Computed values

Compound  Space group  Method  Bulk modulus [GPa]
LiAg2TaSe4  P-42m  r2SCAN  16